Calculated properties

Compound & Space group & Case & Functional & Remark & Defect formation energy [eV] \\
\hline
Fe5Sn & P-3m1 & neutral Sn_{Fe} defect (next to 12 Fe and 2 Sn), Sn-rich case, periodic cell with 36 atoms & HSE06 hybrid DFT & doubtful: it includes the strain energy of another functional's geometry & 2.18 \\
CuRh2Sn2 & Pmma & neutral Va_{Rh} defect (10-fold site), 30-atom cell, chemical potentials of the pure elements & r2SCAN meta-GGA & - & 0.97 \\